First-principles data

Q: What does HISS give for a Ca_Sn center in NaCl-type SnSe (1 in 16)?
A: The calculated E_LUMO − E_HOMO is 0.000 eV.

Task: estimate the HSE06 result for a Cl_O center (site 2 of 3) in monoclinic double perovskite NbScSr2O6 (1 in 24).
Answer: calculated E_LUMO − E_HOMO 0.000 eV